NbS2 (P42/mnm), (001) surface, 8.2 Å film
functional: DFT-PBEsol
density of states within about 0.2 eV of the Fermi energy: 0.543 states/eV per atom

BAlN₂, (112̄0) slab, ~9 Å thick, indexed on the ordered crystal's axes
functional: DFT-PBEsol
electron affinity: 2.5 eV

Cr₃AlZn₂S₈ (R3̄m, rhombohedral)
functional: DFT-PBE
CBM effective mass: 0.32 m₀

SnCd₂S₃ (P3̄m1, trigonal), neutral Cd_{Sn} defect, 24-atom host supercell, chemical potentials taken from the elemental phases
functional: BLYP
remark: doubtful: it includes the strain energy of another functional's geometry
E_form: -0.6 eV

YAlO3, (11-20) film, about 8 Å thick (on the ordered crystal's own axes), with Se for the outermost O
functional: DFT-PBE
calculated bandgap: 2.6 eV

wurtzite MgTe (P63mc), (11-20) surface, 13.7 Å film
functional: DFT-PBEsol
surface energy per unit area: 0.3 J/m^2

TaBaO₃ (Pm3̄m, cubic), Sr_{Ba} defect, 1 in every 8 substituted
functional: DFT-PBE
remark: doubtful
density of states within about 0.4 eV of the Fermi energy: 0.265 states/eV per atom

Al₃Tl₃P₃SbAs₂ (P31m, trigonal), neutral As_{Tl} defect (next to 1 As and 3 P), 36-atom host supercell, chemical potentials taken from the elemental phases
functional: DFT (LDA)
remark: doubtful: it includes the strain energy of another functional's geometry
E_form: 0.7 eV